Simulation summary

Fe₂Pd₈Ag, slab model of the (100) surface, about 13 Å thick, orientation given in the ordered crystal's axes, with nickel in place of the outermost iron by PBEsol -> density of states within about 0.2 eV of the Fermi level 1.106 states/eV per atom, spin polarisation near the Fermi level -45.71 %, largest spin moment on one atom 3.268 μB